When ordered Sn₀.₅Si₀.₅O₂ (Pc, no. 7) (ε_biax = -1% in the (001) plane) is calculated with PBEsol, the mean atomic volume is 14.9 Å³/atom.